Calculated properties

When AlIn5As6 (P3m1) (uniaxially strained by -2.25% along [1-100], zero transverse strain) is calculated with r²SCAN, the elastic strain energy is 4.597 meV atom⁻¹ and the uniaxial stress (+ tensile, − compressive) is -2.409 GPa.

We ran GGA-PBEsol on Al3GaPAs3 (Amm2) (under biaxial strain of +3% in the (001) plane) and found that its elastic strain energy is 13.16 meV atom⁻¹ and its average in-plane stress (tensile positive) is 3.093 GPa.

We ran MACE-MPA-0+D3(BJ) (machine-learned potential) on Al4SiGe3P4 (Cm) (+2% (001) biaxial strain, out-of-plane dimension fixed) and found that its elastic strain energy is 10.74 meV atom⁻¹ and its average in-plane stress (tensile positive) is 3.910 GPa.

When PdNiRh4La2B2 (I4/mmm) (uniaxially strained by -3% along [001]) is calculated with MACE-MPA-0 (machine-learned potential), the elastic strain energy is 7.947 meV atom⁻¹ and the uniaxial stress (+ tensile, − compressive) is -5.550 GPa.

We ran BEEF-vdW on α′-Ag3In (Pm-3m) (-0.5% uniaxial strain along [111]) (remark: doubtful: the k-mesh, or the interpolation on it, may be too coarse) and found that its elastic strain energy is 0.007 meV atom⁻¹ and its uniaxial stress (+ tensile, − compressive) is -0.122 GPa.

When RbBrF2 (P63/mmc) (under +0.75% shear between [0001] and [1-100]) is calculated with PET-OMat-S (machine-learned potential), the elastic strain energy is -0.002 meV atom⁻¹ and the shear component of the stress tensor is -0.007 GPa.

We ran GGA-PBEsol on TiAg2BaF8 (P2/m) (under biaxial strain of +1.5% in the (100) plane) and found that its elastic strain energy is 1.347 meV atom⁻¹ and its average in-plane stress (tensile positive) is 0.981 GPa.

We ran PET-MAD-S 1.6 (machine-learned potential) on zinc-blende magnesium selenide (under biaxial strain of -0.75% in the (110) plane) and found that its elastic strain energy is 0.861 meV atom⁻¹ and its average in-plane stress (tensile positive) is -0.647 GPa.

When tungstenite (tungsten disulfide) (P63/mmc) (uniaxially strained by -3% along [1-100]) is calculated with r2SCAN+D3(BJ), the elastic strain energy is 13.18 meV atom⁻¹ and the uniaxial stress (+ tensile, − compressive) is -7.896 GPa.

When GaCaSr2N3 (P4/mmm) (under +1.8% shear between [110] and [001]) is calculated with SOGGA, the elastic strain energy is 0.590 meV atom⁻¹ and the shear component of the stress tensor is 0.589 GPa.

We ran rVV10 on hafnium trisulfide (P21/m) (uniaxially strained by +4.5% along [010]) and found that its elastic strain energy is 17.06 meV atom⁻¹ and its uniaxial stress (+ tensile, − compressive) is 5.650 GPa.

We ran Tersoff (force field) on GeSi3 (R-3) (-0.5% biaxial strain in the (0001) plane) and found that its elastic strain energy is 0.474 meV atom⁻¹ and its average in-plane stress (tensile positive) is -0.780 GPa.

When Ti3Mo2Si2C7 (R3m) (-1.5% biaxial strain in the (0001) plane) is calculated with GGA-PBEsol, the elastic strain energy is 5.383 meV atom⁻¹ and the average in-plane stress (tensile positive) is -4.722 GPa.

We ran SevenNet-0 (machine-learned potential) on SnTi2PbO6 (Amm2) (under biaxial strain of +3.6% in the (001) plane) and found that its elastic strain energy is 15.20 meV atom⁻¹ and its average in-plane stress (tensile positive) is 4.932 GPa.

We ran PBEsol+D3(BJ) on Mg4STe3 (Cm) (under biaxial strain of -2% in the (001) plane) and found that its elastic strain energy is 3.315 meV atom⁻¹ and its average in-plane stress (tensile positive) is -0.910 GPa.

When Be5MgS2Te4 (P3m1) (uniaxially strained by -3% along [0001]) is calculated with r²SCAN, the elastic strain energy is 8.116 meV atom⁻¹ and the uniaxial stress (+ tensile, − compressive) is -4.066 GPa.